We ran HISS on a C vacancy with added 2 H near the interface of SiO2 on the polar faces of 4H-SiC (3.8 Å into the 4H-SiC from interface 1, the Si face, (0001), of 4H-SiC against SiO2) (remark: one site in one model; the same calculation in HSE06 missed its lab check) and found that its defect level (+2/+1) above EV of 4H-SiC is 1.72 eV, its defect level (+1/0) above EV of 4H-SiC is 1.87 eV and its defect level (0/-2) above EV of 4H-SiC is 3.41 eV.